Calculated properties

B2 Co1 W2 (Immm, orthorhombic) by TASK (remark: not checked against measurements) → ballistic conductance per unit area across the (111) plane 0.730 ×10¹⁵ S/m², direction-averaged specific Sharvin conductance 0.707 ×10¹⁵ S/m²
Rh2 Sb1 (Pnma, orthorhombic), r2SCAN structure, axes b < a < c by GGA-PBEsol → ballistic conductance per unit area across the (001) plane 0.371 ×10¹⁵ S/m², ballistic conductance per unit area across the (100) plane 0.276 ×10¹⁵ S/m², ballistic conductance per unit area across the (010) plane 0.327 ×10¹⁵ S/m², ballistic conductance per unit area across the (110) plane 0.322 ×10¹⁵ S/m², ballistic conductance per unit area across the (101) plane 0.336 ×10¹⁵ S/m², ballistic conductance per unit area across the (011) plane 0.348 ×10¹⁵ S/m²
Rh1 Si1 (Pnma, orthorhombic) by TASK (remark: not checked against measurements) → ballistic conductance per unit area across the (111) plane 0.348 ×10¹⁵ S/m², direction-averaged specific Sharvin conductance 0.276 ×10¹⁵ S/m²
Y3WB7 (Cmcm), r2SCAN structure, axes a < c < b by LAK → ballistic conductance per unit area across the (001) plane 0.0900 ×10¹⁵ S/m², ballistic conductance per unit area across the (100) plane 0.122 ×10¹⁵ S/m², ballistic conductance per unit area across the (010) plane 0.0917 ×10¹⁵ S/m², ballistic conductance per unit area across the (110) plane 0.122 ×10¹⁵ S/m², ballistic conductance per unit area across the (101) plane 0.120 ×10¹⁵ S/m², ballistic conductance per unit area across the (011) plane 0.0929 ×10¹⁵ S/m²
Al1 Au2 Ti1 (Fm-3m, cubic), r2SCAN structure by LAK (remark: the lattice has imaginary phonons at 295 K in one or more functionals) → ballistic conductance per unit area across the (001) plane 0.535 ×10¹⁵ S/m², ballistic conductance per unit area across the (110) plane 0.552 ×10¹⁵ S/m², ballistic conductance per unit area across the (111) plane 0.588 ×10¹⁵ S/m²
Bi2PdO4 (I4cm), r2SCAN structure by r2SCAN + spin-orbit coupling (remark: it has a gap, or nearly one, in some functional, so may be no metal) → ballistic conductance per unit area across the (001) plane 0.107 ×10¹⁵ S/m², ballistic conductance per unit area across the (100) plane 0.0958 ×10¹⁵ S/m², ballistic conductance per unit area across the (110) plane 0.0958 ×10¹⁵ S/m², ballistic conductance per unit area across the (101) plane 0.109 ×10¹⁵ S/m², ballistic conductance per unit area across the (111) plane 0.110 ×10¹⁵ S/m²
Ag1 Al1 Li2 (F-43m, cubic) by HSE06 hybrid DFT (remark: not checked against measurements) → ballistic conductance per unit area across the (001) plane 0.852 ×10¹⁵ S/m², ballistic conductance per unit area across the (110) plane 0.830 ×10¹⁵ S/m², ballistic conductance per unit area across the (111) plane 0.859 ×10¹⁵ S/m², direction-averaged specific Sharvin conductance 0.847 ×10¹⁵ S/m²
B1 Cl6 Sc4 (Pbam, orthorhombic), r2SCAN structure, axes c < a < b by GGA-PBEsol → ballistic conductance per unit area across the (111) plane 0.239 ×10¹⁵ S/m²
Cd1 P1 Pt5 (P4/mmm, tetragonal), r2SCAN structure by r2SCAN + spin-orbit coupling → ballistic conductance per unit area across the (001) plane 0.379 ×10¹⁵ S/m², ballistic conductance per unit area across the (100) plane 0.438 ×10¹⁵ S/m², ballistic conductance per unit area across the (110) plane 0.441 ×10¹⁵ S/m², ballistic conductance per unit area across the (101) plane 0.437 ×10¹⁵ S/m², ballistic conductance per unit area across the (111) plane 0.445 ×10¹⁵ S/m²
MnP-type PdSi (Pnma) by GGA-PBEsol (remark: not checked against measurements) → ballistic conductance per unit area across the (111) plane 0.553 ×10¹⁵ S/m², direction-averaged specific Sharvin conductance 0.545 ×10¹⁵ S/m²
Th3P4-type La3Se4, r2SCAN structure by HSE06 hybrid DFT (remark: without dispersion, so weakly bound layers or chains may lie too far apart) → ballistic conductance per unit area across the (001) plane 0.283 ×10¹⁵ S/m², ballistic conductance per unit area across the (110) plane 0.289 ×10¹⁵ S/m², ballistic conductance per unit area across the (111) plane 0.304 ×10¹⁵ S/m²
Mo3 Te3 Tl1 (P63/m, hexagonal), r2SCAN structure by LAK (remark: without dispersion, so weakly bound layers or chains may lie too far apart; its Fermi surface is small, so slight doping could change this greatly) → ballistic conductance per unit area across the (0001) plane 0.0951 ×10¹⁵ S/m², ballistic conductance per unit area across the (10-10) plane 0.00521 ×10¹⁵ S/m², ballistic conductance per unit area across the (11-20) plane 0.00531 ×10¹⁵ S/m², ballistic conductance per unit area across the (10-11) plane 0.0834 ×10¹⁵ S/m²
orthorhombic WTe2, r2SCAN structure, axes a < b < c by r2SCAN + spin-orbit coupling (remark: without dispersion, so weakly bound layers or chains may lie too far apart; its Fermi surface is small, so slight doping could change this greatly) → ballistic conductance per unit area across the (001) plane 0.00951 ×10¹⁵ S/m², ballistic conductance per unit area across the (100) plane 0.0270 ×10¹⁵ S/m², ballistic conductance per unit area across the (010) plane 0.0312 ×10¹⁵ S/m², ballistic conductance per unit area across the (110) plane 0.0283 ×10¹⁵ S/m², ballistic conductance per unit area across the (101) plane 0.0264 ×10¹⁵ S/m², ballistic conductance per unit area across the (011) plane 0.0290 ×10¹⁵ S/m²
B19 MoIr (Pmma), r2SCAN structure, axes b < a < c by r2SCAN meta-GGA → ballistic conductance per unit area across the (001) plane 0.895 ×10¹⁵ S/m², ballistic conductance per unit area across the (100) plane 1.10 ×10¹⁵ S/m², ballistic conductance per unit area across the (010) plane 1.14 ×10¹⁵ S/m², ballistic conductance per unit area across the (110) plane 1.18 ×10¹⁵ S/m², ballistic conductance per unit area across the (101) plane 1.05 ×10¹⁵ S/m², ballistic conductance per unit area across the (011) plane 1.11 ×10¹⁵ S/m²
PdSn4 (Ccce), r2SCAN structure, axes c < a < b by r2SCAN + spin-orbit coupling → ballistic conductance per unit area across the (111) plane 0.372 ×10¹⁵ S/m²
B32 LiZn, r2SCAN structure by LAK → ballistic conductance per unit area across the (001) plane 0.899 ×10¹⁵ S/m², ballistic conductance per unit area across the (110) plane 0.874 ×10¹⁵ S/m², ballistic conductance per unit area across the (111) plane 0.903 ×10¹⁵ S/m²
Mg3Au (P63cm), r2SCAN structure by r2SCAN + spin-orbit coupling → ballistic conductance per unit area across the (0001) plane 0.371 ×10¹⁵ S/m², ballistic conductance per unit area across the (10-10) plane 0.432 ×10¹⁵ S/m², ballistic conductance per unit area across the (11-20) plane 0.440 ×10¹⁵ S/m², ballistic conductance per unit area across the (10-11) plane 0.419 ×10¹⁵ S/m²
AuCu3-type ScIn3 (Pm-3m), r2SCAN structure by LAK → ballistic conductance per unit area across the (001) plane 0.631 ×10¹⁵ S/m², ballistic conductance per unit area across the (110) plane 0.625 ×10¹⁵ S/m², ballistic conductance per unit area across the (111) plane 0.613 ×10¹⁵ S/m²
Pb2 Rh1 (I4/mcm, tetragonal), r2SCAN structure by r2SCAN meta-GGA → ballistic conductance per unit area across the (001) plane 0.416 ×10¹⁵ S/m², ballistic conductance per unit area across the (100) plane 0.513 ×10¹⁵ S/m², ballistic conductance per unit area across the (110) plane 0.505 ×10¹⁵ S/m², ballistic conductance per unit area across the (101) plane 0.459 ×10¹⁵ S/m², ballistic conductance per unit area across the (111) plane 0.464 ×10¹⁵ S/m²
Hf5Rh2In4 (Pbam), r2SCAN structure, axes c < a < b by LAK → ballistic conductance per unit area across the (111) plane 0.331 ×10¹⁵ S/m²
Nb3 Si1 (I-4, tetragonal), r2SCAN structure by r2SCAN meta-GGA → ballistic conductance per unit area across the (001) plane 0.175 ×10¹⁵ S/m², ballistic conductance per unit area across the (100) plane 0.234 ×10¹⁵ S/m², ballistic conductance per unit area across the (110) plane 0.232 ×10¹⁵ S/m², ballistic conductance per unit area across the (101) plane 0.193 ×10¹⁵ S/m², ballistic conductance per unit area across the (111) plane 0.201 ×10¹⁵ S/m²
Al1 Mg1 Si1 (Pnma, orthorhombic) by HSE06 hybrid DFT (remark: not checked against measurements) → ballistic conductance per unit area across the (001) plane 0.570 ×10¹⁵ S/m², ballistic conductance per unit area across the (100) plane 0.277 ×10¹⁵ S/m², ballistic conductance per unit area across the (010) plane 0.651 ×10¹⁵ S/m², ballistic conductance per unit area across the (110) plane 0.576 ×10¹⁵ S/m², ballistic conductance per unit area across the (101) plane 0.413 ×10¹⁵ S/m², ballistic conductance per unit area across the (011) plane 0.618 ×10¹⁵ S/m²
Cu1 Mg4 Y1 (Cmmm, orthorhombic), r2SCAN structure, axes c < a < b by r2SCAN meta-GGA → ballistic conductance per unit area across the (111) plane 0.466 ×10¹⁵ S/m²
Pb5 Rh4 (Fmmm, orthorhombic), r2SCAN structure, axes a < b < c by HSE06 hybrid DFT → ballistic conductance per unit area across the (001) plane 0.329 ×10¹⁵ S/m², ballistic conductance per unit area across the (100) plane 0.232 ×10¹⁵ S/m², ballistic conductance per unit area across the (010) plane 0.225 ×10¹⁵ S/m², ballistic conductance per unit area across the (110) plane 0.240 ×10¹⁵ S/m², ballistic conductance per unit area across the (101) plane 0.237 ×10¹⁵ S/m², ballistic conductance per unit area across the (011) plane 0.252 ×10¹⁵ S/m²
NaSn2As2 (R-3m), r2SCAN structure by GGA-PBEsol (remark: without dispersion, so weakly bound layers or chains may lie too far apart) → ballistic conductance per unit area across the (0001) plane 0.180 ×10¹⁵ S/m², ballistic conductance per unit area across the (10-10) plane 0.254 ×10¹⁵ S/m², ballistic conductance per unit area across the (11-20) plane 0.258 ×10¹⁵ S/m², ballistic conductance per unit area across the (10-11) plane 0.252 ×10¹⁵ S/m²
La7 Ni3 (P63mc, hexagonal), r2SCAN structure by GGA-PBEsol → ballistic conductance per unit area across the (0001) plane 0.300 ×10¹⁵ S/m², ballistic conductance per unit area across the (10-10) plane 0.225 ×10¹⁵ S/m², ballistic conductance per unit area across the (11-20) plane 0.230 ×10¹⁵ S/m², ballistic conductance per unit area across the (10-11) plane 0.275 ×10¹⁵ S/m²
Ir3Ge7-type Mo3Sb7, r2SCAN structure by HSE06 hybrid DFT → ballistic conductance per unit area across the (001) plane 0.297 ×10¹⁵ S/m², ballistic conductance per unit area across the (110) plane 0.314 ×10¹⁵ S/m², ballistic conductance per unit area across the (111) plane 0.322 ×10¹⁵ S/m²
Ca1 Ge2 Ni2 (I4/mmm, tetragonal), r2SCAN structure by r2SCAN meta-GGA → ballistic conductance per unit area across the (001) plane 0.632 ×10¹⁵ S/m², ballistic conductance per unit area across the (100) plane 0.799 ×10¹⁵ S/m², ballistic conductance per unit area across the (110) plane 0.775 ×10¹⁵ S/m², ballistic conductance per unit area across the (101) plane 0.801 ×10¹⁵ S/m², ballistic conductance per unit area across the (111) plane 0.786 ×10¹⁵ S/m²
In2 La1 Pd1 (Cmcm, orthorhombic), r2SCAN structure, axes a < c < b by HSE06 hybrid DFT → ballistic conductance per unit area across the (001) plane 0.404 ×10¹⁵ S/m², ballistic conductance per unit area across the (100) plane 0.390 ×10¹⁵ S/m², ballistic conductance per unit area across the (010) plane 0.415 ×10¹⁵ S/m², ballistic conductance per unit area across the (110) plane 0.410 ×10¹⁵ S/m², ballistic conductance per unit area across the (101) plane 0.408 ×10¹⁵ S/m², ballistic conductance per unit area across the (011) plane 0.430 ×10¹⁵ S/m²
Rh2 Si2 Y1 (I4/mmm, tetragonal) by LAK (remark: not checked against measurements) → ballistic conductance per unit area across the (001) plane 0.582 ×10¹⁵ S/m², ballistic conductance per unit area across the (100) plane 0.416 ×10¹⁵ S/m², ballistic conductance per unit area across the (110) plane 0.406 ×10¹⁵ S/m², ballistic conductance per unit area across the (101) plane 0.440 ×10¹⁵ S/m², ballistic conductance per unit area across the (111) plane 0.428 ×10¹⁵ S/m², direction-averaged specific Sharvin conductance 0.474 ×10¹⁵ S/m²
gamma′-Cu3Al, with the a axis shorter than b by LAK (remark: not checked against measurements) → ballistic conductance per unit area across the (001) plane 0.912 ×10¹⁵ S/m², ballistic conductance per unit area across the (100) plane 1.06 ×10¹⁵ S/m², ballistic conductance per unit area across the (010) plane 0.918 ×10¹⁵ S/m², ballistic conductance per unit area across the (110) plane 0.988 ×10¹⁵ S/m², ballistic conductance per unit area across the (101) plane 1.00 ×10¹⁵ S/m², ballistic conductance per unit area across the (011) plane 0.937 ×10¹⁵ S/m²
Al1 La1 (Cmcm, orthorhombic), r2SCAN structure, axes c < b < a by GGA-PBEsol → ballistic conductance per unit area across the (001) plane 0.267 ×10¹⁵ S/m², ballistic conductance per unit area across the (100) plane 0.163 ×10¹⁵ S/m², ballistic conductance per unit area across the (010) plane 0.216 ×10¹⁵ S/m², ballistic conductance per unit area across the (110) plane 0.201 ×10¹⁵ S/m², ballistic conductance per unit area across the (101) plane 0.255 ×10¹⁵ S/m², ballistic conductance per unit area across the (011) plane 0.256 ×10¹⁵ S/m²